low-density a-InGaZnO₄ (ρ = 4.75 g/cm³), O atom (bonded to 3 In at 2.06 to 2.15 Å), defect-free, quenched sample 3 by LAK on r2SCAN geometries (remark: such values missed their lab check; a learned potential made the glass) → C_Q (e²qQ/h) of ¹⁷O 3.72 MHz